Rb2CaHfO4 (P2/c) by r²SCAN -> calculated band gap 4.21 eV
ordered Sr$_{0.2}$Ca$_{0.8}$O (C2/m) by DD-r2SCANH with spin-orbit coupling -> calculated band gap 6.53 eV
K$_2$Pd$_2$Se (I4/mmm) by HSE06 -> calculated band gap 1.18 eV
LiN$_3$Zr$_2$ (C2/c) by r²SCAN -> calculated band gap 1.11 eV
BaCu$_2$S$_4$Sn (I222) by an optimally tuned hybrid with spin-orbit coupling -> calculated band gap 2.40 eV [observed: BaCu2S4Sn (phase not stated): band gap 2.0 eV (approximate experimental value)]
Ba$_2$F$_7$HMo$_2$O$_5$ (P1) by HSE06 -> calculated band gap 5.00 eV
CdSe (Pa-3) by r2SCAN+rVV10 -> calculated band gap 0.44 eV [observed: CdSe (P63mc): band gap 1.8 eV (0 K)]
Al$_3$Cu$_4$Mg$_8$Se$_{16}$Tl (P-4m2) by an optimally tuned hybrid with spin-orbit coupling -> calculated band gap 2.28 eV
AgInTe$_4$Zn$_2$ (I-42m) by HSE06 -> calculated band gap 1.52 eV
GeO$_6$Si$_2$ (Pnma) by HSE06 -> calculated band gap 6.03 eV
NSc$_3$Zn (Pm-3m) by HSE06 -> calculated band gap 0.00 eV
wurtz-stannite CdGeLi$_2$O$_4$, start: r²SCAN by GW (G0W0@r2SCAN) -> calculated band gap 5.06 eV
HgO$_{24}$Sn$_7$Sr$_8$ (P-1) by r2SCANh -> calculated band gap 1.47 eV
Li8Al2S7 (P-1) by HSE06 -> calculated band gap 4.42 eV
CdO$_2$Tl$_2$ (R-3m) by DD-r2SCANH with spin-orbit coupling -> calculated band gap 1.48 eV
Chevrel-phase MgMo3Se4 (P-1) by r2SCANh -> calculated band gap 1.95 eV
Ca2SiS4 (Pnma) by r²SCAN -> calculated band gap 3.54 eV
BaCaCdGa2GeO8 (P3) by HSE06 -> calculated band gap 3.59 eV
GaMgMn$_2$SiTe$_6$ (P31c) by r²SCAN -> calculated band gap 0.00 eV
ClF$_{23}$Mo$_3$S (P1) by HSE06 -> calculated band gap 3.83 eV
CsSe3S3 (P-1) by HSE06 -> calculated band gap 2.06 eV
AuCa$_8$Gd$_{15}$O$_{32}$ (C2/m) by HSE06 -> calculated band gap 3.01 eV
Cd$_{31}$CmPTe$_{23}$S$_8$ (Cm) by HSE06 -> calculated band gap 1.51 eV
Cu$_2$HgIn$_2$S$_5$ (Cm) by HSE06 -> calculated band gap 0.75 eV
As$_2$Ge$_3$Te$_6$ (P6$_3$mc) by HSE06 -> calculated band gap 0.42 eV
FLaO$_6$Rb$_2$Ti$_2$ (I4/mmm) by HSE06 -> calculated band gap 4.00 eV
O$_{14}$Sn$_9$ (P2/c) by HSE06 -> calculated band gap 0.86 eV
Se$_{24}$TiZn$_{23}$ (P3m1) by HSE06 -> calculated band gap 1.13 eV
Mg$_{16}$NiO$_{48}$Ti$_{15}$ (R3) by evGW0 -> calculated band gap 3.50 eV
AsSe$_2$ (C2/m) by r2SCAN+rVV10 -> calculated band gap 0.63 eV
BaIO$_6$Rb$_3$ (R-3c) by HSE06 -> calculated band gap 3.55 eV
O$_{18}$TeTl$_6$W$_2$ (P4$_2$/mnm) by r2SCAN+rVV10 -> calculated band gap 0.85 eV